First-principles data

r²SCAN-D4//ωB97X-D3(BJ) gives the gas-phase protolysis MoO2F2 + HN(CH3)2 → MoO2(N(CH3)2)F + HF (remark: the same calculation in ωB97M-V missed its lab check on activation energies; the saddle lies below the separated products) an enthalpy of the singlet transition state relative to the separated reactants at 298 K of 15.0 kJ/mol.